Calculated properties

Within r²SCAN+rVV10, the reaction O-H* + RuCp2 → O-Ru(C5H5)* + CpH (RuCp2 = bis(cyclopentadienyl)ruthenium) on amorphous TiO2 film surface with an areal OH density of 4.1/nm² (1.46 nm² supercell) (remark: one patch of a glass that a learned potential made) is found to have a length of the Ru-O bond created by the reaction, measured in the product of 2.10 angstrom.